Calculated properties

Formula  Symmetry  Case  Functional  Mean density of states in a window of roughly ±0.4 eV centred on EF [states/eV per atom]
Hf3Ta4NbC8  Cm, #8  nitrogen on the carbon site (site 2 of 8), on 1 of 24 sublattice sites  r2SCAN+D3(BJ)-ATM  0.268
Ti4BiSb3  R3, #146  -  LDA  0.679